Ti5Si3C (#193), +0.5% (0001) biaxial strain by CHGNet 0.3.0 (machine-learned potential) -> average volume per atom 14.1 Å^3/atom
CdHgTe2 (#115) by PBE+D3 (remark: without LO-TO splitting) -> highest optical phonon frequency at Γ 164 1/cm
NbTaMo2 (#225) by PBEsol -> incompressibility 242 GPa
ZrPbH3 (#63) by PBEsol -> calculated energy gap 0.00 eV